Computed values

## 4H-SiC [P63mc], As on C's site, 4H polytype, hexagonal (h) C site, charge +1, no free-carrier scattering, 1e20 defects/cm³, averaged over directions
r2SCAN + T-matrix and Boltzmann transport results
remark: this method missed its lab check on dopants that give free carriers
phonon thermal conductivity at 300 K with the defect's mass mismatch but unchanged force constants: 198 W/m·K